crystal  symmetry  case  method  remark  result
VN  P-6m2  Ti-on-vanadium substitution, rich limits set by the pure elements or spontaneous vacancies, ignoring other compounds  DFT (r2SCAN)  not checked against measurements  Ti impurity formation energy in the V-rich limit, referenced to bulk Ti -0.25 eV; Ti impurity formation energy in the N-rich limit, referenced to bulk Ti -2.96 eV
Ti2CN  I41/amd  B trapped at a vacancy of N, B next to 6 Ti, one C atom moved from its own site to a site of N, including the vacancy's formation, B taken from α-rhombohedral B, removed N referred to the pure element  DFT (r2SCAN)  not checked against measurements  dissolution energy neglecting zero-point vibrations 2.92 eV
HfB2  P6/mmm  O trapped at a vacancy of B, O next to 1 B, including the vacancy's formation, O taken from O2 gas, removed B referred to the pure element  r2SCAN+rVV10 on rescaled r2SCAN geometries  not checked against measurements  dissolution energy neglecting zero-point vibrations 1.77 eV; solution energy E_sol with r²SCAN ZPE 1.81 eV
amorphous TiSi2O6  -  one Ar atom, at one cell's lowest site, centred 3.26 Å from the nearest atom of the undisturbed glass, closest contact Ar to O 3.33 Å  PBE0-D3(BJ) on r2SCAN+rVV10 geometries  not checked against measurements; a learned potential made the glass; bonds of the glass change  dissolution energy (referenced to the free gas, negative if favorable) -0.13 eV
MoP  P-6m2  Bi on Mo's site  RPBE on r2SCAN geometries  not checked against measurements  dissolution energy of Bi with elemental bulk Bi and Mo as reference states 5.76 eV
V2N  P-31m  Pd on N's site, the lowest of the inequivalent sites, rich limits set by the pure elements or spontaneous vacancies, ignoring other compounds  optB86b-vdW on r2SCAN geometries  not checked against measurements  Pd impurity formation energy in the V-rich limit, referenced to bulk Pd 3.68 eV; Pd impurity formation energy in the N-rich limit, referenced to bulk Pd 6.97 eV
interstitial W impurity in hydrogenated silicon carbonitride dielectric (amorphous SiCN:H, [H] = 21 at.%)  -  charge +4, Fermi level at mid-gap, mean over cells' lowest sites  DD-PBE0 on r2SCAN geometries  not checked against measurements; the glass is a bond-switching model; the guest binds to a flaw of the glass in some cells; the glass settled further in some cells  solution energy referenced to the isolated W atom -0.86 eV
Ru₂Al₃  I4/mmm  V_Ru–Br complex, Br next to 4 Ru and 5 Al, one Al atom moved from its own site to a site of Ru, including the vacancy's formation, Br taken from HBr with release of H2, removed Ru referred to the pure element  DFT (r2SCAN)  not checked against measurements  dissolution energy neglecting zero-point vibrations 4.98 eV; dissolution energy including zero-point vibrational energy 5.00 eV
MoN  Pnma  Pt-on-Mo substitution, rich limits set by the pure elements or spontaneous vacancies, ignoring other compounds  optB86b-vdW on r2SCAN geometries  not checked against measurements; the perfect host can distort, which makes this less sure  Pt impurity formation energy in the Mo-rich limit, referenced to bulk Pt 3.90 eV; Pt impurity formation energy in the N-rich limit, referenced to bulk Pt 2.83 eV
Ti2AlN  P63/mmc  interstitial Sb  RPBE on r2SCAN geometries  not checked against measurements; it pushes an atom of Al off its site  dissolution energy of Sb, referenced to bulk Sb 2.28 eV
Ta  P4₂/mnm  S bound to a monovacancy, the lowest of the inequivalent Ta sites, S next to 8 Ta, including the vacancy's formation, S taken from S2 gas  RPBE on rescaled r2SCAN geometries  not checked against measurements  dissolution energy neglecting zero-point vibrations -0.76 eV; solution energy E_sol with r²SCAN ZPE -0.74 eV
NbC  Fm-3m  interstitial Ga  DFT (r2SCAN)  not checked against measurements; it pushes an atom of C off its site  dissolution energy of Ga, referenced to bulk Ga 7.56 eV
HfN  Fm-3m  Bi-on-N substitution  optB86b-vdW on r2SCAN geometries  not checked against measurements  Bi impurity formation energy, referenced to bulk Bi and N₂ 12.19 eV
Ta₄N₅  I4/m  interstitial Na  DFT (r2SCAN)  not checked against measurements  dissolution energy of Na, referenced to bulk Na 0.44 eV
Y interstitial in a-Si₂N₂O  -  charge +3, Fermi level at mid-gap, mean over cells' lowest sites  PBEsol on r2SCAN geometries  not checked against measurements; a learned potential made the glass; the guest binds to a flaw of the glass in some cells; this method may prefer other sites  heat of solution relative to bulk Y -0.06 eV; solution energy referenced to the isolated Y atom -4.67 eV
amorphous BN (sp²-bonded) containing one interstitial Co atom  -  charge 0, mean over cells' lowest sites  DFT (r2SCAN)  not checked against measurements; the glass is a bond-switching model; the glass settled further in some cells; charge or spin leaves the guest in some cells; an electronic state is unsure  heat of solution relative to bulk Co 1.58 eV; solution energy referenced to the isolated Co atom -3.04 eV